V2Mo2O11 (space group R-3m), [0001] axis strained uniaxially by -0.5% / r2SCAN+D3(BJ)-ATM / electron band mass: 0.70 m₀
Sn3V2O8, sheet, +1.2% biaxial strain in its plane / GGA-PBE / electron band mass: 1.27 m₀
ZnGeP2 (space group I-42d), on the lattice of CdGeP2 / GGA-PBEsol / electron band mass: 0.06 m₀
LaSc5Al2O12 (space group Cm) / GGA-PBEsol / electron band mass: 3.20 m₀